{"formula": "alpha-cristobalite SiO2 (101) surface carrying 4.9 × 10¹⁴ single silanols/cm²", "case": "band of the Si-O stretch of OH bonded to Si (mixed with the bend of OH bonded to Si; motion of the slab's own bonds; the lower in wavenumber of 2 such; one mode per cell) at the reacting site after the step Zr-O-H* + HfCl4 → Zr-O-HfCl3* + HCl (earlier: ZrCl4 binds at O-H and loses Cl as HCl, then H2O replaces the grafted group's Cl with OH, releasing HCl (three times)), 1.6 nm² cell", "xc": "DFT (PBEsol)", "remark": "the product may have lower forms", "average length of the stretching bonds [angstrom]": 1.633}